DFT results

GaAl3P2As2 in C2; PBEsol; atomic volume: 21.6 Å^3/atom